Computed values

formula & space group & functional & remark & effective mass of electrons [m_e] \\
\hline
Rb4SSe & R-3m & rVV10 & - & 0.30 \\
Cd$_{2}$Cl$_{3}$Br & Pmm2 & MGGAC & - & 0.40 \\
Cu2MgSiTe4 & I-42m & GGA-PBEsol & doubtful & 0.10 \\
YAlCl$_{6}$ & C2 & r2SCAN+D3(BJ)-ATM+SOC & - & 1.30 \\
PbZnSe$_{2}$ & R3m & r2SCAN+rVV10 & - & 0.25 \\
MgCu$_{2}$SiTe$_{3}$Se & Cm & DFT-LDA & doubtful & 0.10 \\
Sr$_{2}$Hf$_{3}$O$_{8}$ & C2/m & vdW-DF-cx & doubtful & 1.37 \\
B$_{2}$Cl$_{3}$I$_{3}$ & P-6 & DFT-LDA & doubtful: it relaxed to a cell whose proportions differ from the given one's by over 8% & 1.92 \\